## Nb2Se3 [P21/m], neutral Se vacancy, site 2e at 0.73 0.25 0.01, Se-rich
DFT (r2SCAN) results
formation energy E_f: 3.18 eV